Computed values

| compound | symmetry | case | theory | remark | result |
|---|---|---|---|---|---|
| hydrogen interstitial defect in a-In-Ga-O, In/Ga = 1/1 | - | N = 180 atoms, sample 6 | HSE06 + transition-state theory with r2SCAN prefactors | a learned potential made the glass; the activation energy is too high, to judge by measurements | activation energy for defect diffusion (charge +1, 100–400 °C) 1.44 eV; base-10 logarithm of the diffusivity prefactor D0 in cm²/s in the +1 charge state, 100–400 °C -1.0 |
| substitutional N at the O site in a-InGaZnO with In:Ga:Zn = 3:1:1 | - | O site originally coordinated by Zn (1.91 Å) and two In (2.02 and 2.03 Å) | HSE06 (relaxed in HSE06) | a learned potential made the glass; not checked against measurements, and a related check on crystals missed; one site in one model | (+/0) thermodynamic transition level below the conduction band edge 0.41 eV; (0/-) thermodynamic transition level below the conduction band edge 0.60 eV; (+/-) thermodynamic transition level above the valence band edge 1.81 eV; (+/0) thermodynamic transition level above the valence band edge 1.91 eV; (0/-) thermodynamic transition level above the valence band edge 1.71 eV |
| surface reaction MoO(OH)I2_ads → MoO2I2_ads + H_ads on single-crystal Mo(321) | - | - | r2SCAN+rVV10//rev-vdW-DF2 | this method puts whole depositions too far uphill; a bond is so stretched that an adsorbate may be little more than its pieces | ΔrE for separately adsorbed species -0.82 eV |
| Be,O-codoped wurtzite AlN with 4.17% of the cation sites occupied by Be and 4.17% of the anion sites by O | - | fully relaxed, one Al46Be2N46O2 SQS, uniform switching through the layered hexagonal (P6_3/mmc) structure | HSE06 on r2SCAN+rVV10 geometries | - | calculated VBM–CBM gap (at the transition state) 4.7 eV |
| gas-phase dissociative electron attachment e⁻ + SiMe3(NC4H8) → SiMe3 + NC4H8⁻ | - | ligand: pyrrolidino | CCSD(T)//ωB97X-D3(BJ) | not checked against measurements | 0 K thermochemical limit for the reaction 3.50 eV |
| InGaZnO4 (amorphous) | - | O atom (bonded to 2 In and 1 Zn; 2.97 Å from the defect) at an O vacancy holding two H (charge +2; as one H on metal and a hydroxyl; the missing O was bonded to 2 In, 1 Ga and 1 Zn; nearest metals In at 2.0 Å, Zn at 2.1 Å, Ga at 2.3 Å, In at 2.8 Å and Zn at 3.2 Å) | r²SCAN | such values missed their lab check; a learned potential made the glass | ¹⁷O NMR quadrupolar coupling parameter C_Q 5.53 MHz; electric field gradient asymmetry parameter 0.51 |
| ZrO2 | Pca21 | interstitial Pt | HSE06 | a lower state may be missing; the guest may have taken a host atom's site; spin-orbit coupling matters here, and is left out; less sure for a partly filled d or f shell; the host's gap may be too narrow; this method missed its lab check | (0/2-) thermodynamic transition level above the valence band edge 3.79 eV; (0/2-) thermodynamic transition level below the conduction band edge 1.74 eV |
| substitutional Mg at the Rh site 2.3 Å below the Al/Rh-terminated RhAl(110) surface | - | - | RPBE on rescaled rev-vdW-DF2 geometries | the same calculation in rev-vdW-DF2 missed its lab check on pure metals | E_sub (Mg replacing Rh, solid Mg and Rh as references) 1.99 eV; E_seg (vs. equivalent site 4.3 Å deep, negative when this site is preferred) -0.68 eV |